DFT results

Task: estimate the rigid-ion Morse (force field) result for ilmenite-type ZnGeO3 (R-3) (-1.5% biaxial strain in the (11-20) plane).
Answer: mean atomic volume 10 Å3/atom

Q: What does r²SCANh give for Mg4Sn3S7 (Imm2) (at 1.5 GPa)?
A: The calculated smallest direct gap is 1.189 eV.

Task: estimate the optB88-vdW result for tetragonal Ni5GaAs (P4/mmm) (remark: doubtful: it includes the strain energy of another functional's geometry).
Answer: formation energy from the elements -0.3 eV atom⁻¹

Q: What does HSE06 give for tetragonal ZnCoS2 (P-4m2)?
A: The maximum local spin moment is 2.505 Bohr magnetons.

Q: What does r2SCAN give for monoclinic Sr2ZrHfO6 (P21/c)?
A: The formation energy from the elements is -3.7 eV atom⁻¹.

Task: estimate the rev-vdW-DF2 result for monoclinic silver tetrachloroaurate (C2/m) (at the lattice parameters of AgAuBr4).
Answer: reflectivity at 589 nm 19.47 %, refractive index at 589 nm 2.566, extinction coefficient k at 589 nm 0.169, refractive index at 193 nm 1.897 and extinction coefficient k at 193 nm 1.001

Task: estimate the PBEsol result for orthorhombic MnFe5PtNi (Amm2).
Answer: D(E) averaged from about 0.2 eV below to about 0.2 eV above E_F 0.970 states/eV per atom, spin polarization near E_F -34.37 % and maximum local spin moment 3.121 Bohr magnetons

Q: What does HSE06 give for trigonal Mg6Pt2Ag (P-3m1)?
A: The mean atomic volume is 18 Å3/atom.

Task: estimate the LDA result for tetragonal AlTi4Mo5 (P4/mmm) (remark: doubtful).
Answer: D(E) averaged from about 0.2 eV below to about 0.2 eV above E_F 1.211 states/eV per atom

Q: What does r2SCAN give for trigonal NiCu2In3 (P3m1)?
A: The calculated band gap is 0.0 eV.

Task: estimate the rev-vdW-DF2 result for rhombohedral Ag2WBr6 (R-3) (under biaxial strain of -0.75% in the (0001) plane).
Answer: total energy per atom referenced to zero strain 0.552 meV per atom and direction-averaged in-plane stress σ_ip (positive for tension) -0.379 GPa

Q: What does r²SCAN0 give for scheelite-type yttrium vanadate (6 GPa)?
A: The calculated smallest direct gap is 5.574 eV.
In the lab, YVO4 (I41/amd) at ambient pressure shows an optical gap of 4.0 eV (approximate absorption edge).